Simulation summary

PbRuSn (space group Ima2, orthorhombic) by r2SCAN -> electronic density of states near the Fermi level (within about 0.4 eV) 0.712 states/eV per atom, G_Hill 55.14 GPa, E_Hill 142.6 GPa, mixing energy relative to RuSn₂ and RuPb₂ in the I4/mcm structure 19.18 meV/atom, Poisson's ratio ν_H in the Hill approximation 0.293, longitudinal wave speed c_L in a polycrystal 4.058 km/s